{"compound": "Ba2CuBi3", "space_group": "I4mm", "method": "a learned potential, which relaxed it where DFT didn't", "volume of the structure optimised with an ML potential alone [Å³/atom]": 32.81, "E_form (relaxed and evaluated with an ML potential) [eV/atom]": -0.681, "energy above hull after MLIP-only relaxation [meV/atom]": 85}
{"compound": "CaLuPd2", "space_group": "Fm-3m, cubic", "system": "wavelength: 633, thickness: 10", "method": "PBEsol", "chroma C*": 20, "solar absorptance of a flat surface [%]": 34, "visible light transmittance of a film 10 nm thick [%]": 52, "bandwidth of hyperbolic dispersion [eV]": 0.00, "633 nm reflectivity contrast between light polarizations [points]": 0, "mean absorption cross section per unit volume of a small sphere in water at wavelengths from 400 to 700 nm [μm² per μm³]": 36.2}